DFT results

In experiments on unstrained CdO3Si (orthorhombic), the refractive index is 1.739 (at 589 nm). CdO<sub>3</sub>Si (space group R-3) (keeping the ZnSiO<sub>3</sub> lattice) was studied in HSE06+BSE, where its refractive index at 589 nm with excitons equals 1.867.